Simulation summary

compound, symmetry, case, method, remark, result
nickel copper antimonide (Ni5CuSb2), R-3m, R-3m atomic arrangement with 100% mixed pairs, DFT-HSE06, -, electronic density of states near the Fermi level (within about 0.4 eV) 0.385 states/eV per atom
ordered Co2HfSi1.5Ge0.5, Amm2, -, PET-OMat-S (machine-learned potential), -, enthalpy of formation -0.67 eV atom⁻¹
cadmium zinc tin oxide (CdZnSnO4), P2/m, -, HSEsol, -, computed minimum direct band gap 2.270 eV; median of the optical transition energies 9.739 eV
niobium silver telluride (Nb2AgTe4), P3m1, -, DFT-HSE06, doubtful: it includes the strain energy of another functional's geometry, enthalpy of formation -0.46 eV atom⁻¹